Computed values

| compound | space group | system | method | remark | calculated E_gap [eV] | experiment |
|---|---|---|---|---|---|---|
| NaAgC₂ | P4/mmm | - | DFT-PBEsol | - | 0.87 | - |
| Ta₂Al | - | slab cut parallel to the (101) plane, thickness of about 10 Å, with substitution of the outermost Al by Co | DFT-HSE06 | - | 0.00 | - |
| Na₂PtI₆ | R3̄ | - | HSE06+D3(BJ) | - | 1.62 | - |
| TaMoO₄ (100) | I4₁md | thickness t = 10.3 Å | SCAN | - | 0.00 | - |
| CsNa₂CuO₂ | Fmmm | - | rSCAN | - | 2.25 | - |
| Cd₂SeTe (100) | Pmn2₁ | thickness t = 4.5 Å | DFT-PBEsol | - | 1.94 | - |
| Ag₅Sn | - | slab cut parallel to the (010) plane, parent-cubic {110} orientation, thickness of about 9 Å, with replacement of the outermost silver by gold | HISS | - | 0.00 | - |
| In₃GaAl₃N₇ | Cm | - | HSE12s | - | 2.26 | - |
| Sc₃Ru₂Au | P4/mmm | - | MGGAC | - | 0.00 | - |
| CoPt (101) | P4/nmm | thickness t = 10.0 Å | DFT-PBEsol | - | 0.00 | bulk CoPt (phase not stated): band gap 0 eV (metallic, no gap) |
| Cs₂O₈IBr | I4̄m2 | - | DFT-PBEsol | doubtful: two programs disagree under PBEsol | 2.46 | - |
| ZnVO₃ (010) | Cmcm | thickness t = 15.2 Å | DFT-HSE06 | - | 3.25 | - |